Experiment gives Bi2O3 (α, monoclinic, P21/c) a band gap of 2.85 eV. At the G0W0 with spin-orbit coupling level, Bi2O3 [Pnma] shows a calculated VBM–CBM gap of 4.0 eV. At the r²SCAN+rVV10 level, nickel platinum sulfide (NiPtS2) [P4/mbm] shows a calculated VBM–CBM gap of 0.2 eV. According to r²SCAN+rVV10, phosphorus oxynitride [P-1] (NSP calculation) has a calculated VBM–CBM gap of 5.7 eV. According to HSEsol, Ba2SbI [R-3m] has a calculated VBM–CBM gap of 1.5 eV. Measurements on TeO2 (amorphous) find an optical gap of 3.44 eV. At the r²SCAN+D4 level, tellurium dioxide [Fm-3m] shows a calculated VBM–CBM gap of 1.0 eV. According to HSE06 hybrid DFT, KBaRuH6 [I-4m2] has a calculated VBM–CBM gap of 2.0 eV. According to r2SCAN meta-GGA, calcium hafnium niobium oxide (Ca2HfNb4O9) [P4/mmm] has a calculated VBM–CBM gap of 0.0 eV. At the HSE06 hybrid DFT level, TeS7 [P2_1/c] shows a calculated VBM–CBM gap of 2.5 eV. At the r²SCAN+rVV10 level, manganese copper zinc phosphide (MnCuZnP2) [P1] shows a calculated VBM–CBM gap of 0.0 eV. In the lab, Co2O3 (phase not stated) shows a band gap of 1.8 eV (approximate value). At the HSE06 hybrid DFT level, cobalt sesquioxide [Pbcn] shows a calculated VBM–CBM gap of 3.6 eV. At the r2SCAN meta-GGA level, Sr4O2(SO4)S [P1] shows a calculated VBM–CBM gap of 2.8 eV. At the r2SCAN meta-GGA level, K3OsNb2O6(BO3)2 [Amm2] shows a calculated VBM–CBM gap of 1.3 eV.